First-principles data

SOGGA run on ZnCuYLa [F-43m] finished: bulk modulus = 62 GPa
r²SCAN run on Pd3Zn [I4/mmm] finished: a = 3.904 Å, c-axis lattice parameter = 7.631 Å, calculated density = 10.98 g cm⁻³, average nearest-neighbor distance = 2.729 Å
LAK run on InNi₂Zr [Fm-3m], at the lattice parameters of TiNi₂In finished: net spin moment = 0.12 Bohr magnetons per atom
PBEsol run on In₄Al₂As₃Bi₃ [P3m1] finished: second-order elastic constant C44 = 15.52 GPa, VRH Poisson's ratio = 0.336, longitudinal wave speed cL in a polycrystal = 3.308 km s⁻¹, speed of sound (shear waves, polycrystal) = 1.645 km s⁻¹, ΘD (elastic) = 175.3 K